First-principles data

crystal, space group, functional, electron mass m* in the basal (ab) plane [m0]
BaMn(BO3)2, R-3, r2SCAN+U, 2.4